Computed values

Task: estimate the optB88-vdW result for tetragonal perovskite strontium hafnate ((110) biaxial strain, ε = +0.75%).
Answer: energy relative to the unstrained cell 1.793 meV/atom and mean in-plane stress, positive in tension 2.756 GPa

Task: estimate the GGA-PBEsol result for BaNb2O6 [C2/m] (-1.6% uniaxial strain along [001]).
Answer: energy relative to the unstrained cell 1.629 meV/atom and uniaxial stress, positive in tension -2.153 GPa

Task: estimate the rVV10 result for monoclinic In<sub>2</sub>PbGeTe<sub>2</sub> [Cm, monoclinic] (+3% (001) biaxial strain, out-of-plane dimension fixed).
Answer: energy relative to the unstrained cell 13.37 meV/atom and mean in-plane stress, positive in tension 1.861 GPa

Q: What does PET-OMAD-S+D3(BJ) (machine-learned potential) give for NaCl-type barium oxide ((110) biaxial strain, ε = +0.5%)?
A: The energy relative to the unstrained cell is 0.432 meV/atom and the mean in-plane stress, positive in tension is 0.679 GPa.

Task: estimate the SCAN+rVV10 result for Ir2RhAl3 [Cmmm] (-1% biaxial strain in the (001) plane).
Answer: energy relative to the unstrained cell 3.636 meV/atom and mean in-plane stress, positive in tension -4.218 GPa

Task: estimate the optB88-vdW result for tetragonal barium tungstate ((001) biaxial strain, ε = -2%).
Answer: energy relative to the unstrained cell 5.169 meV/atom and mean in-plane stress, positive in tension -2.513 GPa

Task: estimate the WC result for zinc-blende beryllium sulfide ((111) biaxial strain, ε = -1.5%).
Answer: energy relative to the unstrained cell 5.219 meV/atom and mean in-plane stress, positive in tension -3.675 GPa

Q: What does GGA-PBEsol give for Sr3Al2As4 [C2/c] (-0.75% biaxial strain in the (100) plane)?
A: The energy relative to the unstrained cell is 0.937 meV/atom and the mean in-plane stress, positive in tension is -0.775 GPa.

Q: What does SG4 give for orthorhombic BaSi2 [Pnma] (+1.6% biaxial strain in the (010) plane)?
A: The energy relative to the unstrained cell is 2.602 meV/atom and the mean in-plane stress, positive in tension is 0.960 GPa.

Task: estimate the r²SCAN result for In2O3 [Pbcn] (-1.5% uniaxial strain along [010]).
Answer: energy relative to the unstrained cell 1.849 meV/atom and uniaxial stress, positive in tension -3.165 GPa

Task: estimate the MS-B86bl result for RaSrSTe [R3m] (+1% uniaxial strain along [0001]).
Answer: energy relative to the unstrained cell 0.460 meV/atom and uniaxial stress, positive in tension 0.446 GPa

Task: estimate the optB88-vdW result for trigonal KGeO<sub>6</sub>I [P312, trigonal] (-1.2% [1-100] uniaxial strain).
Answer: energy relative to the unstrained cell 0.840 meV/atom and uniaxial stress, positive in tension -1.443 GPa